Calculated properties

When Mo replacing Ga in GaN (charge state +2, total spin 1/2, point group approx. Cs) is calculated with r2SCAN on HSE06 geometries, the net spin on all the Ga atoms is 0.10 electrons, the net spin on all the Mo atoms is 0.74 electrons and the net spin on all the N atoms is 0.16 electrons.
When Mo replacing Ga in beta-Ga<sub>2</sub>O<sub>3</sub> (charge state +1, S = 1, Ga site with 6 O neighbors at 2.00 Å on average, approximate C1 symmetry) is calculated with hybrid DFT (HSE06), the net spin on all the Ga atoms is 0.05 electrons, the net spin on all the Mo atoms is 1.62 electrons and the net spin on all the O atoms is 0.32 electrons.
When the vacancy–Si complex (V<sub>Ga</sub>–Si<sub>Ga</sub>) in GaP (net charge 0, S = 1 spin state, roughly Cs-symmetric) is calculated with PBEsol on HSE06 geometries, the net spin on all the Ga atoms is 0.24 electrons, the net spin on all the P atoms is 1.76 electrons and the net spin on all the Si atoms is 0.00 electrons.